formula; space group; case; theory; interstitial palladium binding energy [eV]; partial atomic volume of a single added Pd atom [Å^3]; change in the cell's net magnetic moment due to a single palladium interstitial [μB]
ZB InP; -; palladium interstitial; r²SCAN+rVV10; -0.80; 8.5; 0.00
cubic ordered Mg0.75Zn0.25Te; P-43m; palladium interstitial; r²SCAN+rVV10; -0.69; 7.7; 0.00
trigonal BaLa8CoSi6O26; P3; palladium interstitial; r²SCAN+U; -1.66; 13.0; 0.00